Calculated properties

With HSE06, we obtain for LiBa2AuBi2 (P-6m2) a computed bandgap of 0.00 eV.
With r2SCAN, we obtain for Ti2Nb8Mo (C2/m, no. 12) a ΔHf of -0.01 eV per atom.
With r²SCAN shifted to the HSE06 gap, we obtain for Li3RhF6 (R-3, no. 148) an ordinary refractive index at 589 nm of 1.56 and a refractive index along the c axis at 589 nm of 1.57.
Calculations on In2Se (Cmcm, no. 63) with HSE06 yield a computed Eg (with SOC) of 0.00 eV.
With r²SCAN+rVV10, we obtain for YHgTc2O8 (P-3m1) a μ_Tc of 0.20 Bohr magnetons.
With r2SCAN, we obtain for Cr5Mn (Cmmm) a V/N of 13.3 Å^3/atom.
Calculations on BaRuZn3 (Pm-3m, no. 221) with r2SCAN yield a n(Ba 5p) per atom summed over filled states of 6.0, a centroid of the occupied Ba 5p PDOS (EF = 0) of -13.84 eV, a n(Ru 4d) per atom summed over filled states of 8.3, a centroid of the occupied Ru 4d PDOS (EF = 0) of -1.60 eV, a n(Zn 3d) per atom summed over filled states of 10 and a centroid of the occupied Zn 3d PDOS (EF = 0) of -6.82 eV.
Calculations on the Mössbauer signal from 99Ru nuclei in WRuPd (Cmcm, no. 63) with r2SCAN yield a δ(Ru) relative to metallic Ru of 0.00 mm/s, an eQV_zz(Ru) of -0.21 mm/s, a principal component of the electric field gradient at the ruthenium site of -2.75 ×10²¹ V/m² and a quadrupole asymmetry parameter for ruthenium of 0.89.
Calculations on NiAl2S4 (R-3m) with r²SCAN+rVV10 yield a hull distance of 14 meV per atom, a crystal binding energy relative to isolated atoms of 4.56 eV per atom and a D_calc of 2.96 g cm⁻³.
Calculations on TiVO4 (Cmmm) with r²SCAN+U yield a hull distance of 25 meV per atom and a D_calc of 4.45 g cm⁻³.
Calculations on Ca4RuIr2 (C2/m, no. 12) with r2SCAN yield a ρλ figure of merit along the worst transport axis of 90.0 ×10⁻¹⁶ Ω m².
With r2SCAN, we obtain for Ti4Ni15Pd (P4/mmm, no. 123) a μ_Pd of 0.19 Bohr magnetons.
Calculations on C4H12N14O2 (P21/c) with r²SCAN+rVV10 yield a n(N 2p) per atom summed over filled states of 3.4 and an occupied N 2p band center relative to the valence band maximum of -5.16 eV.
With r²SCAN+rVV10 shifted to the HSE06 gap, we obtain for C8H14N2O7 (P-1, no. 2) a refractive index for 589 nm light polarised at an angle of 37° to the a-axis of 1.54, a principal refractive index at 589 nm (29° from b) of 1.69 and a n at 589 nm along the indicatrix axis 11° from the crystallographic c axis of 1.70.
Calculations on Ru2Al (Cmcm, no. 63) with r2SCAN yield a D(EF) of 0.73 per eV per atom.
With r²SCAN+U, we obtain for Na2FeOsO6 (C2/m, no. 12) an absolute value of the spin moment μS at the Fe site (SOC included) of 3.93 Bohr magnetons, an absolute value of the spin moment μS at the Os site (SOC included) of 0.34 Bohr magnetons and a net spin magnetic moment including spin–orbit interaction of 4.05 μB per formula unit.